{"formula": "Pca2_1 Hf0.5Zr0.5O2 (110) slab in vacuum (8 cation layers)", "case": "polar axis c, Hf and Zr in alternate planes, with 1 HCl taken up on each face per 37 Å² cell", "xc": "one-shot HSE06 on r2SCAN+rVV10 orbitals and geometries", "remark": "not checked against measurements; sensitive to the arrangement of H; the k-mesh can miss a band edge", "ionisation energy (mean of both faces) [eV]": 8.73, "electron affinity (mean of both faces) [eV]": 3.04, "calculated band gap (counting any surface states) [eV]": 5.69}
{"formula": "orthorhombic HfSi2", "sg": "Cmcm", "case": "hop of a host Si atom into an adjacent Si vacancy, 2.39 Å jump with fractional vector 0, -0.11, -0.5, from the 4c Si site whose nearest neighbor is Si at 2.39 Å to an equivalent one", "xc": "DFT (r2SCAN)", "remark": "not checked against measurements", "energy barrier [eV]": 0.34}
{"formula": "wz-GaN with a cation-site In concentration of 25%", "case": "stress-free, one quasi-random Ga36In12N48 cell, uniform polarization reversal through the layered hexagonal structure", "xc": "DFT-PBEsol", "remark": "the same calculation in r2SCAN+rVV10 missed its lab check; real films switch at far lower fields", "intrinsic coercive field from the path's steepest slope (forward) [MV/cm]": 36.6, "intrinsic coercive field from the path's steepest slope (backward) [MV/cm]": 36.1}
{"formula": "4H-SiC", "sg": "P63mc", "case": "vacancy-Cl pair (V_Si–Cl_C), 4H polytype, charge +1, spin 1, on the hexagonal site of Si and the quasi-cubic site of C, about Cs symmetry, nucleus: Si with 4 C at 1.82 to 1.91 Å, 4.52 Å from the atom with the most spin", "xc": "DD-PBE0 on HSE06 geometries", "net spin on the atom (in its Voronoi cell) [electrons]": 0.016}
{"formula": "wz-Al0.67Sc0.33N with a cation-site La concentration of 8.33%", "case": "stress-free, one quasi-random Al28Sc16La4N48 cell, uniform polarization reversal through the layered hexagonal structure", "xc": "HSE06 on r2SCAN+rVV10 geometries", "calculated band gap (at the transition state) [eV]": 2.31}
{"formula": "antipolar orthorhombic (Pbca) Hf0.5Zr0.5O2 with Lu on 3.12% of the cation sites and Ta on 3.12% of the cation sites", "case": "stress-free, one quasi-random Hf15Zr15LuTaO64 cell", "xc": "r2SCAN+rVV10", "remark": "not checked against measurements", "energy relative to the polar Pca21 phase [meV per formula unit]": -17.1}
{"formula": "monoclinic HfO2", "sg": "P21/c", "case": "interstitial C, charge -1, spin 1/2, about C1 symmetry, nucleus: Hf with 7 O at 2.11 to 2.31 Å and 1 C at 2.17 Å, 2.17 Å from the atom with the most spin", "xc": "PBEsol on HSE06 geometries", "remark": "this charge is never the stable one", "net spin on the atom (in its Voronoi cell) [electrons]": 0.028}
{"formula": "one B atom on free-standing monolayer h-BN with a divacancy", "xc": "RPBE-D3(0) on r2SCAN+rVV10 geometries", "remark": "r2SCAN+rVV10 missed the one such barrier measured; changing places with one of the sheet's atoms may be far easier; partly strain, at r2SCAN+rVV10's lattice constant", "energy relative to the free atom (at the transition state for passing through) [eV]": -9.50, "energy relative to an adatom on the pristine sheet (at the transition state for passing through) [eV]": -8.93}
{"formula": "α-quartz SiO2(0001) with 9.7 F per nm²", "case": "etch step (*O)2SiF2 + ClF3(g) → (*O)SiF3 + *OClF2 (ClF3 breaking the Si-O back bond), 1.44 nm² cell", "xc": "r2SCAN+rVV10", "remark": "other bonds change too", "zero-point correction to the reaction energy (from the separated reactants to the product) [eV]": 0.03}
{"formula": "non-defect Ga-O bond near the interface of a-In3GaZn2O8 covered by a-Al2O3", "case": "0.4 Å into the amorphous Al2O3 from interface 1, total charge 0, reaction: Ga-O + H2 → Ga-H + H-O", "xc": "DFT (r2SCAN)", "remark": "one path at one site in one model; not checked against measurements", "forward barrier [eV]": 1.43, "reverse barrier [eV]": 0.18, "reaction energy (final less initial state) [eV]": 1.25}
{"formula": "O interstitial in amorphous In-Ga-Zn-O (In:Ga:Zn = 4:2:3)", "case": "at a site where it rests at charge 0 as a peroxide ion, with O bonded to Ga at 1.89 Å, Zn at 2.09 Å, and O bonded to Ga at 2.05 Å, Zn at 2.25 Å, In at 2.40 Å", "xc": "DFT (r2SCAN)", "remark": "a learned potential made the glass; not checked against measurements, and a related check on crystals missed; a single hole may be bound too weakly; one site in one model", "effective correlation energy U [eV]": -0.90}
{"formula": "the reactant complex of the gas-phase ligand exchange MoCl4 + SiH(CH3)3 → MoHCl3 + SiCl(CH3)3", "case": "triplet", "xc": "ωB97M-V//ωB97X-D3(BJ)", "remark": "not checked against measurements", "enthalpy at 298 K relative to the separated reactants [kJ/mol]": -40.3}
{"formula": "rutile GeO2", "sg": "P42/mnm", "case": "Si interstitial (Si_i), in the growth that favours it most, with chemical potentials relative to the elements of -3.61 eV for Si", "xc": "r2SCAN with HSE06 band edges", "remark": "a lower state may be missing; an unsure finite-size correction; not checked against measurements", "formation energy with Fermi level at valence band top (charge +4) [eV]": -5.07, "formation energy with Fermi level at valence band top (charge +3) [eV]": -1.99, "formation energy with Fermi level in mid gap [eV]": 2.44}
{"formula": "single Co atom on freestanding monolayer 1H-WSe2 with one W and three adjacent Se atoms removed from the upper face", "case": "at the transition state for passing through", "xc": "r2SCAN+rVV10", "height above the sheet's mid-plane [Å]": -0.12, "Bader charge of Co [e]": 0.38, "Hirshfeld moment of Co [μB]": 1.88, "net spin moment [μB]": 3, "shortest Co-Se distance [Å]": 2.33, "shortest Co-W distance [Å]": 2.86}
{"formula": "an isolated pair of neutral K and Ge atoms", "case": "lowest electronic state found, relative to the separate atoms", "xc": "scalar-relativistic r2SCAN", "remark": "not checked against measurements", "interaction energy (0.2 Å apart) [eV]": 11237.3, "interaction energy (0.25 Å apart) [eV]": 6864.0, "interaction energy (0.3 Å apart) [eV]": 4436.6, "interaction energy (0.35 Å apart) [eV]": 3027.3, "interaction energy (0.4 Å apart) [eV]": 2165.7, "interaction energy (0.45 Å apart) [eV]": 1591.4}
{"formula": "SiFI adsorbed on the Si-terminated (112) surface of tetragonal WSi2", "xc": "rev-vdW-DF2", "shortest bond from adsorbate Si to surface Si [Å]": 2.28, "shortest bond from adsorbate Si to surface W [Å]": 2.52, "F-Si bond length within the adsorbate [Å]": 1.62, "Si-I bond length within the adsorbate [Å]": 2.50}
{"formula": "SiHCH2CHCH2(ads) → SiCH2CHCH2(ads) + H(ads) on Si-terminated RhSi(011) (MnP type, axes b < a < c)", "xc": "optB88-vdW//rev-vdW-DF2", "remark": "not checked against measurements", "reaction energy (each species adsorbed separately) [eV]": 0.08}
{"formula": "amorphous InGaO_x (In/Ga = 2/1)", "case": "Ga atom (bonded to 5 O; 3.30 Å from the defect) at an O vacancy (charge 0; the missing O was bonded to 2 In and 1 Ga; nearest metals In at 1.7 Å, In at 1.7 Å, Ga at 2.6 Å, Ga at 3.1 Å and Ga at 3.3 Å)", "xc": "DFT (r2SCAN)", "remark": "not checked against measurements; a learned potential made the glass; it may ionize in a larger cell; with the core hole its sign may differ", "initial-state Ga 1s binding-energy shift (relative to its element's mean in the defect-free film) [eV]": -0.08, "initial-state Ga 1s binding-energy shift (relative to the same atom without the defect) [eV]": -0.07}
{"formula": "cubic BN", "case": "Zr interstitial (Zr_i), in the lowest form on its migration path", "xc": "DFT (r2SCAN)", "remark": "not checked against measurements", "lowest principal value of the elastic dipole (positive if it expands the crystal) (charge +2, Fermi level at the valence band top) [eV]": 49.8, "middle principal value of the elastic dipole (positive if it expands the crystal) (charge +2, Fermi level at the valence band top) [eV]": 61.5, "highest principal value of the elastic dipole (positive if it expands the crystal) (charge +2, Fermi level at the valence band top) [eV]": 90.0}
{"formula": "a Si dangling bond (backed by three Si) near the interface of SiO2 on Si0.75Ge0.25(001) strained to Si", "case": "0.8 Å into the Si0.75Ge0.25 from interface 2, total charge 0, reaction: Si• + NH3 → Si-NH2 + H", "xc": "HISS", "remark": "one path at one site in one model; the bonds that change differ from those named; the released atom ends up bonded, not free; the products have a lower arrangement; not checked against measurements", "reverse barrier [eV]": 0.92, "reaction energy (final less initial state) [eV]": 0.95}
{"formula": "hexagonal GaN", "sg": "P63mc", "case": "Ge substituting for Ga at an a-type threading edge dislocation (TED), Burgers vector 1/3⟨11-20⟩, line along [0001], glide plane (1-100), core structure: 5/7 ring, one defect per 10.4 Å of line", "xc": "HSE06 on r2SCAN geometries", "remark": "not checked against measurements", "most stable charge state (at the core, Fermi level 51% of the way up the gap) [e]": 1, "most stable charge state (in the bulk, Fermi level 51% of the way up the gap) [e]": 1, "transition level above the bulk valence band (+1/-1, at the core) [eV]": 2.13}
{"formula": "Co(cyclo[C(CHCH3)CHCHCHCH]) adsorbed on Si-terminated CoSi2(111)", "xc": "r2SCAN+rVV10//rev-vdW-DF2", "remark": "the same calculation in rev-vdW-DF2 missed its lab check", "formation energy (against Co(s), CH4(g) and H2(g)) [eV]": 6.31}
{"formula": "(111) face of bare silver", "case": "ordered monolayer of the carboxylic acid C13H26O2 (R-COOH → RCOO* + ½ H2, R = dodecyl), 5.56 molecules per nm², 2 per cell", "xc": "rev-vdW-DF2", "remark": "this kind of calculation missed its lab check", "monolayer thickness (from the uncoated surface's top atom to the molecules', not counting H) [Å]": 16.5}
{"formula": "gas-phase DEA pathway of AlH(NCO) with AlH⁻ as the ionic fragment and NCO as the neutral fragment", "xc": "ωB97M-V//ωB97X-D3(BJ)", "remark": "not checked against measurements", "thermochemical threshold energy at 0 K [eV]": 3.59}
{"formula": "a-In–Ga–Zn–O with cation ratio In:Ga:Zn = 1:1:4", "case": "In atom (with a share of the trapped electrons; neighbours O at 2.08, 2.15, 2.24, 2.41 and 2.48 Å; nearest metal Ga at 2.58 Å; 1.77 Å from the defect) at an O vacancy holding one H (charge -1; as H on metal; the missing O was bonded to 1 In and 3 Zn; nearest metals Ga at 1.5 Å, In at 1.8 Å, Zn at 2.5 Å, Zn at 2.6 Å and Zn at 3.3 Å)", "xc": "DFT (r2SCAN)", "remark": "such values missed their lab check, which had only other elements; a learned potential made the glass; metals trap two of the electrons, and in HSE06 such forms are almost never as stable as charge +1", "quadrupole coupling C_Q of ¹¹⁵In [MHz]": 335, "field-gradient asymmetry η": 0.84}
{"formula": "monoclinic Al7BN8", "sg": "Cm", "case": "Ti incorporated on the B sublattice (Ti_B), an ordered alloy", "xc": "hybrid DFT (HSE06)", "distance from the Ti atom to its nearest neighbour, N (charge +1) [Å]": 1.92, "displacement of the Ti atom from the lattice site (charge +1) [Å]": 0.12, "distance from the Ti atom to its nearest neighbour, N (charge 0) [Å]": 1.98, "displacement of the Ti atom from the lattice site (charge 0) [Å]": 0.23, "distance from the Ti atom to its nearest neighbour, N (charge -1) [Å]": 2.12, "displacement of the Ti atom from the lattice site (charge -1) [Å]": 0.31}
{"formula": "vacant O site near the interface of SiO2 on 4H-SiC (0001) and (000-1)", "case": "1.7 Å into the amorphous SiO2 from interface 2, the C face, (000-1), of 4H-SiC against SiO2, at a site bonded to 2 Si", "xc": "DFT (r2SCAN)", "remark": "one site in one model; one charge is only metastable; the same calculation in HSE06 missed its lab check", "transition level above valence band of 4H-SiC (-1/-2) [eV]": 3.02}
{"formula": "carbon-depositing step CNH2* → NH2* + C* on the (0001) face of ruthenium", "xc": "RPBE//rev-vdW-DF2", "remark": "not checked against measurements", "reaction energy (each species adsorbed separately) [eV]": -0.03}
{"formula": "gaseous GeMe3(NCO)⁻", "case": "doublet, anion of: (isocyanato)trimethylgermane", "xc": "ωB97X-D3(BJ)", "remark": "the ion is at best metastable", "Ge-C distance (center to ligand) [Å]": 1.969, "Ge-N distance [Å]": 1.814, "C-Ge-C angle [degrees]": 107, "smallest C-Ge-N angle [degrees]": 107, "largest C-Ge-N angle [degrees]": 114}
{"formula": "Y-substituted polar orthorhombic HfO2 with Y on 6.25% of cation sites and 1.56% of the O sites vacant to compensate it", "case": "(111) film at -2% biaxial strain, one quasi-random Hf30Y2O63 cell, single domain, axis 1 the long one and 3 along the polarization as counted from fluorite", "xc": "DFT (LDA)", "remark": "not checked against measurements", "piezoelectric constant d33,f of a clamped film (along its normal) [pm/V]": -2.48}
{"formula": "the gas-phase dissociation tmeda⁺ → (CH3)2NCH2CH2⁺ (rearranged) + NMe2", "case": "parent molecule: tetramethylethylenediamine", "xc": "ωB97M-V//ωB97X-D3(BJ)", "remark": "not checked against measurements", "dissociation energy at 0 K [eV]": 0.74}
{"formula": "an isolated pair of neutral Ti and Cu atoms", "case": "lowest electronic state found, relative to the separate atoms", "xc": "scalar-relativistic Hartree-Fock", "remark": "not checked against measurements", "interaction energy (1.8 Å apart) [eV]": 3.862, "interaction energy (2 Å apart) [eV]": 1.887}